Simulation summary

interstitial N diffusion along the (111) twin boundary in MnP-type NiSi by DFT-PBEsol (remark: not checked against measurements) → migration barrier along [1-10] 1.61 eV, migration energy barrier for the in-plane direction perpendicular to [1-10] 1.61 eV, minimum migration barrier over directions, relative to the bulk value 0.88 eV, migration barrier in the easiest direction minus the bulk's, plus the segregation energy -0.32 eV
bare rhodium (111) substrate, band of the antisymmetric Mo-Cl stretch of Cl bonded to Mo and Rh (one mode per cell) at the reacting site after the step MoCl5 → MoCl4* + Cl*, supercell cross-section 1.0 nm² by DFT-PBEsol (remark: the product may have lower forms) → average interatomic distance in the bonds that stretch 2.359 Å
a Ga dangling bond (backed by two As and one O) with Si in place of the Ga near the interface of Al2O3 on Ga-terminated GaAs(001), 0.7 Å into the GaAs from interface 1, the upper cation-terminated (001) face of GaAs against Al2O3 by HISS (remark: one site in one model; one charge is only metastable; the same calculation in HSE06 missed its lab check) → defect transition level (0/-1) above EV of GaAs 2.51 eV
substitutional F at the O site in a-InGaZnO with In:Ga:Zn = 5:1:6, O position, pre-defect bond distances (Å): 2.03 (In), 2.05 (Zn), 2.09 (In), 2.44 (Zn) by hybrid DFT (HSE06) (remark: a learned potential made the glass; not checked against measurements; one site in one model) → Fermi level, counted upwards from the conduction band minimum, at which the ion takes two electrons and parts into a neutral O vacancy and a distant ion (charge +1) 0.36 eV
EtSH adsorbed on fluorinated monoclinic ZrO2(001), with 7.5 bridging F per nm², molecular adsorption, coverage 0.93 nm⁻² by RPBE-D3//r²SCAN+rVV10 (remark: not checked against measurements) → energy of adsorption, negative when adsorption is favorable -0.93 eV
BN (F-43m, No. 216), carbon–beryllium complex (C_B–Be_B), most favourable atomic arrangement for each defect charge by hybrid DFT (HSE06) (remark: the pair may not be bound; not checked against measurements) → (0/2−) level relative to the valence band maximum 5.75 eV, rate of change with pressure of ET − EV for the (0/-2) level 17 meV/GPa, ∂(E_CBM − ε(0/-2))/∂P -14 meV/GPa
Al2MgO4 spinel (Fd-3m, No. 227), tungsten interstitial by r²SCAN with HSE06 band edges (remark: a lower state may be missing) → lowest thermodynamically stable charge state -2 e
aqueous [Cu(NH3)(H2O)5]³⁺, octahedral, triplet by B3LYP-D4/C-PCM with no outer waters → highest harmonic vibrational frequency 3784 cm⁻¹
P-substituted ZnO (P63mc, Zn-site dopant fraction 1.39%, dopant density 5.9×10²⁰ cm⁻³), periodically repeated neutral impurity with 3m point symmetry, at the pure host's r2SCAN lattice constants, SOC not included by LAK on r²SCAN geometries (remark: not checked against measurements) → Fermi energy measured from the bottom of the conduction band for rigid filling of the undoped host bands with as many electrons 1.437 eV, density of states at EF with the host bands unperturbed and EF shifted to give the same electron concentration 2.6e+21 per eV per cm³
Nb4 cluster on Cu(100), lowest-lying isomer found, unreacted with the support by DFT-PBEsol (remark: the same calculation in r2SCAN+rVV10 missed its lab check) → energy released per atom when isolated adatoms aggregate into the cluster (positive if exothermic) 1.97 eV, single-atom removal energy, referenced to an isolated adatom on the surface 3.04 eV, energy per atom relative to the bulk metal 1.33 eV, E_2 + E_2 − EN (adsorbed clusters, N the total number of atoms) 2.43 eV
P42/nmc-phase HfO2 whose cation sites are 12.5% Cr and whose O sites are 3.12% vacant, the vacancies compensating the dopant, zero pressure, one Hf28Cr4O62 SQS by HSE06 on r²SCAN+rVV10 geometries (remark: not checked against measurements; the tetragonal cell is distorted, and is tetragonal only on average) → HOMO energy relative to the polar Pca2_1 phase, anion-aligned 0.31 eV, E_CBM − E_CBM(polar Pca21 phase), aligned at the anions -0.46 eV
Ir (Fm-3m, No. 225), W solute atom at the (111) surface, tungsten coverage of one atom per 8.1 Å of step, on unreconstructed vicinal (332) with terraces of width 12.5 Å and close-packed B steps exposing triangular microfacets by RPBE on rescaled PBEsol geometries (remark: the same calculation in r2SCAN+rVV10 missed its lab check) → energy gain on moving from the preferred terrace site to the preferred step site (positive if more stable at the step) 0.47 eV, change in step energy per unit length on moving W from the terrace to the step -57 meV/Å, log10 of the step-to-terrace site occupancy ratio (most stable site of each, dilute Boltzmann estimate at 25 °C) 8.0, log10 of the step-to-terrace site occupancy ratio (most stable site of each, dilute Boltzmann estimate at 200 °C) 5.0, log10 of the step-to-terrace site occupancy ratio (most stable site of each, dilute Boltzmann estimate at 400 °C) 3.5